Simulation summary

With r²SCAN+rVV10, we obtain for amorphous zinc germanium tungsten oxide (Zn₀.₅₈Ge₀.₂₃W₀.₁₉O₁.₆₁) (remark: a learned potential made the glass) a mass density (ρ) of 5.664 g/cm^3, a Young's modulus E of 71.6 GPa, an average number of nearest neighbors per cation of 4.48, a mean bond length ⟨d⟩ of 1.904 Å and a ΔE_form of -1.83 eV/atom.